We ran r2SCAN+rVV10 on orthorhombic YGe3(010) grown on orthorhombic TaNi3(010) and found that its ideal work of separation (W_sep) is 4.48 J m-2, its d_min (film–substrate) is 2.21 Å and its Φ(YGe3) − Φ(TaNi3) is 0.167 eV.